Simulation summary

Within scalar-relativistic LDA, an isolated pair of neutral P and Os atoms (lowest electronic state found, head-on collision, by centre-of-mass energy) (remark: not checked against measurements) is found to have an internuclear separation at closest approach for E = 1000 eV of 0.576 angstrom and an internuclear separation at closest approach for E = 3000 eV of 0.4057 angstrom.
Within scalar-relativistic r2SCAN, the helium–beryllium neutral-atom pair in isolation (head-on approach along the lowest potential curve found, at the stated c.m. energy) (remark: not checked against measurements) is found to have an internuclear separation at closest approach for E = 1 eV of 1.709 angstrom, an internuclear separation at closest approach for E = 3 eV of 1.141 angstrom, an internuclear separation at closest approach for E = 10 eV of 0.789 angstrom, an internuclear separation at closest approach for E = 30 eV of 0.564 angstrom, an internuclear separation at closest approach for E = 100 eV of 0.3458 angstrom and an internuclear separation at closest approach for E = 300 eV of 0.1826 angstrom.
the aluminum–argon neutral-atom pair in isolation (head-on approach along the lowest potential curve found, at the stated c.m. energy) was studied in scalar-relativistic MP2 (remark: not checked against measurements), where its internuclear separation at closest approach for E = 1000 eV equals 0.4201 angstrom.
the magnesium–lanthanum neutral-atom pair in isolation (head-on approach along the lowest potential curve found, at the stated c.m. energy) was studied in scalar-relativistic CCSD(T) (remark: not checked against measurements), where its internuclear separation at closest approach for E = 3 eV equals 2.166 angstrom, its internuclear separation at closest approach for E = 10 eV equals 1.766 angstrom, its internuclear separation at closest approach for E = 30 eV equals 1.436 angstrom, its internuclear separation at closest approach for E = 100 eV equals 1.062 angstrom, its internuclear separation at closest approach for E = 300 eV equals 0.782 angstrom and its internuclear separation at closest approach for E = 1000 eV equals 0.540 angstrom.